We ran r2SCAN meta-GGA on CdCo3O4 (space group Pm) (remark: not the ground state) and found that its electronic density of states at the Fermi level N(EF) is 0.055 states/eV per atom, its electron spin polarization in an energy window around EF is -72.91 % and its maximum site-projected spin moment is 2.416 μ_B.

We ran MS2 on cubic MnAu (space group Pm-3m, No. 221) (remark: not the ground state) and found that its electronic density of states at the Fermi level N(EF) is 0.459 states/eV per atom, its mean Fermi velocity ⟨vF⟩ is 8.486 10⁵ m/s, its electron spin polarization in an energy window around EF is -35.69 % and its maximum site-projected spin moment is 4.095 μ_B. Experiment gives MnAu (phase not stated) an ordered moment of 4.6 μB (for Mn, neutron diffraction).

We ran rVV10 on hexagonal ReMoTe4 (space group P-6m2, No. 187) (at p = 1 GPa) and found that its electronic density of states at the Fermi level N(EF) is 0.656 states/eV per atom, its electron spin polarization in an energy window around EF is 33.01 % and its maximum site-projected spin moment is 0.423 μ_B.

When rhombohedral SnZrH4 (space group R-3m, No. 166) is calculated with DFT (PBE), the electronic density of states at the Fermi level N(EF) is 0.308 states/eV per atom.

When hexagonal Cu5Gd (space group P6/mmm, No. 191) is calculated with DFT (PBE), the electronic density of states at the Fermi level N(EF) is 0.624 states/eV per atom and the electron spin polarization in an energy window around EF is 8.50 %.

We ran DFT (PBEsol) on hexagonal GaPd2 (space group P-62m, No. 189) and found that its electronic density of states at the Fermi level N(EF) is 0.382 states/eV per atom.

We ran PW91 on cubic titanium mononitride (TiN) (space group Fm-3m, No. 225) (at the lattice parameters of ZrN) and found that its electronic density of states at the Fermi level N(EF) is 0.615 states/eV per atom and its mean Fermi velocity ⟨vF⟩ is 5.276 10⁵ m/s.

We ran DFT (PBE) on auricupride (Cu3Au) (remark: doubtful) and found that its electronic density of states at the Fermi level N(EF) is 0.328 states/eV per atom and its mean Fermi velocity ⟨vF⟩ is 8.317 10⁵ m/s.

When cubic scandium mononitride (ScN) (space group Fm-3m, No. 225) (at p = 9 GPa) is calculated with AM05, the electronic density of states at the Fermi level N(EF) is 0.033 states/eV per atom.

When mattagamite (cobalt ditelluride) is calculated with LDA (VWN), the electronic density of states at the Fermi level N(EF) is 0.976 states/eV per atom.

When Al2Ga2N3As (space group Cm) is calculated with DFT (PBE), the electronic density of states at the Fermi level N(EF) is 0.073 states/eV per atom.

When trigonal FeMoPBi (space group P3m1, No. 156) ([0001]–[1-100] shear strain: +2.25%) is calculated with SCAN, the electronic density of states at the Fermi level N(EF) is 0.672 states/eV per atom, the mean Fermi velocity ⟨vF⟩ is 3.014 10⁵ m/s, the electron spin polarization in an energy window around EF is -53.13 % and the maximum site-projected spin moment is 1.881 μ_B.